Computed values

TiTaN2 [I41/amd], O bound to the N vacancy, O surrounded by 3 Ta, 3 Ti and 2 N by RPBE on rescaled r2SCAN geometries (remark: not checked against measurements; the real crystal is probably full of vacancies, unlike this ideal one) => binding energy of interstitial O to the vacancy (positive if they attract, without zero-point energy) 4.28 eV, binding energy of interstitial O to the vacancy (positive if they attract, with zero-point energy from r2SCAN) 4.34 eV